Calculations on monoclinic scandium aluminum nitride (Sc₅AlN₆) (C2/m) (+0.5% uniaxial strain along [100]) with DFT-PBE yield a largest N–ligand distance in the first coordination shell of 2.276 Å and a mean lateral strain ε_lat of -0.092 %.
With DFT (LDA), we obtain for TaMo5N6 (C2/m) (+2% biaxial strain in the (001) plane) a largest N–ligand distance in the first coordination shell of 2.206 Å and an ε⊥ (normal to the (001) plane) of -1.052 %.
Calculations on monoclinic GeSi₂N₄ (P2₁/m) (at 15 GPa) with DFT-PBEsol yield a largest N–ligand distance in the first coordination shell of 1.816 Å and a ΔV/V0 of -5.820 %.
Calculations on Ga3AlN4 (Pm) (-1.2% uniaxial strain along [010]) with DFT-PBEsol yield a largest N–ligand distance in the first coordination shell of 1.959 Å and a mean lateral strain ε_lat of 0.292 %.
With DFT-PBEsol, we obtain for HfMoN2 (Pnnm) (+1% uniaxial strain along [010]) a largest N–ligand distance in the first coordination shell of 2.234 Å and a mean lateral strain ε_lat of -0.257 %.
With DFT-PBE, we obtain for Sn3GeSi2N8 (Pm) (+2% biaxial strain in the (100) plane) a largest N–ligand distance in the first coordination shell of 2.098 Å and an ε⊥ (normal to the (100) plane) of -1.539 %.
Calculations on orthorhombic Nb₈C₅N (Cmmm) (-0.5% biaxial strain in the (010) plane) with DFT (LDA) yield a largest N–ligand distance in the first coordination shell of 2.170 Å and an ε⊥ (normal to the (010) plane) of 0.295 %.
With DFT-PBEsol, we obtain for monoclinic scandium aluminum indium nitride (Sc₄AlInN₆) (C2/m) (+1% uniaxial strain along [010]) a largest N–ligand distance in the first coordination shell of 2.389 Å and a mean lateral strain ε_lat of -0.206 %.
Calculations on orthorhombic Hf₂TiCN₂ (Imm2) (+0.75% biaxial strain in the (001) plane) with DFT-r2SCAN yield a largest N–ligand distance in the first coordination shell of 2.272 Å and an ε⊥ (normal to the (001) plane) of -0.409 %.
With DFT-PBE, we obtain for monoclinic GaAl₄BN₆ (Cm) (at 9 GPa) a largest N–ligand distance in the first coordination shell of 1.943 Å and a ΔV/V0 of -4.004 %.
Calculations on orthorhombic zinc silicon nitride (Pna2₁) (-2% uniaxial strain along [010]) with DFT-PBEsol yield a largest N–ligand distance in the first coordination shell of 1.752 Å and a mean lateral strain ε_lat of 0.520 %.
Calculations on monoclinic scandium yttrium aluminum nitride (ScYAl₂N₄) (P2/m) (-1.5% biaxial strain in the (010) plane) with DFT-PBEsol yield a largest N–ligand distance in the first coordination shell of 2.283 Å and an ε⊥ (normal to the (010) plane) of 0.904 %.